First-principles data

| crystal | symmetry | system | theory | remark | result |
|---|---|---|---|---|---|
| LaCoAs2 | I4/mmm | - | hybrid DFT (HSE06) | doubtful: the run may have ended in a false, metastable or unconverged electronic or spin state | near-Fermi-level density of states (DOS, window half-width ≈ 0.4 eV) 0.333 states/eV per atom; spin polarisation in the vicinity of the Fermi level -7.70 %; maximum local spin moment 1.835 Bohr magnetons |
| TiAl2 | Pmmn, orthorhombic | (0 1 0) surface, 7.5 Å thick layer | DFT (r2SCAN) | - | average nearest-neighbor distance 2.755 Å; geometric slab thickness excluding atomic radii 5.672 Å; shortest interatomic distance d_min 2.741 Å |